Calculated properties

At the DFT (LDA) level, a Ca2CuO3(100) slab (space group Immm) (film 6.5 angstroms in thickness) (remark: doubtful: it includes the strain energy of another functional's geometry) shows a surface energy per unit area of 1.56 J/m2.

According to DFT-r2SCAN, a PbO2(001) slab (space group Pnma) (film 8.5 angstroms in thickness) (remark: doubtful: the cells may differ in a second way, such as a distortion that only some of them made, so their differences needn't come from the stated change) has a surface energy per unit area of 1.03 J/m2.

At the Stillinger-Weber (force field) level, a Hg3S2Te(010) slab (space group Cc) (film 19.4 angstroms in thickness) shows a surface energy per unit area of 0.54 J/m2.

According to DFT-PBEsol, a GaAl3As3Sb(11-20) slab (space group P3m1) (film 6.1 angstroms in thickness) has a surface energy per unit area of 0.65 J/m2.

According to DFT-HSE06, a K2TlBr3(010) slab (space group Immm) (film 13.1 angstroms in thickness) has a surface energy per unit area of 0.09 J/m2.

At the PET-OMAD-S (machine-learned potential) level, a Ta4Mo(100) slab (space group I4/m) (film 14.6 angstroms in thickness) shows a surface energy per unit area of 3.10 J/m2.

According to DFT-HSE06, a CsCo2P2(100) slab (space group I4/mmm) (film 5.5 angstroms in thickness) (remark: doubtful: it includes the strain energy of another functional's geometry) has a surface energy per unit area of 1.07 J/m2.

According to DFT-PBEsol, the (010) surface of Cs2TlAs (space group Amm2) (5.6 Å film) has a surface energy per unit area of 0.17 J/m2.

At the mBEEF level, an AcZnPO(100) slab (space group P4/nmm) (film 18.3 angstroms in thickness) (remark: doubtful: it includes the strain energy of another functional's geometry) shows a surface energy per unit area of 0.81 J/m2.

According to DFT-HSE06, a ZrTiAg(101) slab (space group P4/nmm) (film 9.7 angstroms in thickness) (remark: doubtful: it includes the strain energy of another functional's geometry) has a surface energy per unit area of 1.88 J/m2.

According to PET-OMAD-S (machine-learned potential), a CdIn4As4Se(11-20) slab (space group R3m) (film 8.6 angstroms in thickness) has a surface energy per unit area of 0.48 J/m2.

According to PET-OMAD-S (machine-learned potential), a TiTaW4(100) slab (space group Cmmm) (film 6.7 angstroms in thickness) has a surface energy per unit area of 3.09 J/m2.

According to r2SCAN+D4, a SrZnBiH(11-20) slab (space group P3m1) (film 9.0 angstroms in thickness) has a surface energy per unit area of 0.65 J/m2.

At the MACE-MPA-0 (machine-learned potential) level, a MnIr3(111) slab (space group Pm-3m) (film 8.7 angstroms in thickness) shows a surface energy per unit area of 2.33 J/m2.

At the HISS level, a La3Ni3Ge2(010) slab (space group Cmcm) (film 10.3 angstroms in thickness) (remark: doubtful: it includes the strain energy of another functional's geometry) shows a surface energy per unit area of 0.86 J/m2.

At the DFT-PBEsol level, a Sc6Cu5Zn(010) slab (space group Cmmm) (film 20.5 angstroms in thickness) shows a surface energy per unit area of 1.42 J/m2.